Simulation summary

compound, space group, functional, heat of formation [eV atom⁻¹]
Ni4GaGe3 (nickel gallium germanide), "P2_1/m, no. 11", r²SCAN, -0.28
TlNdSe2 (thallium neodymium selenide), "R-3m, no. 166", r²SCANh, -1.66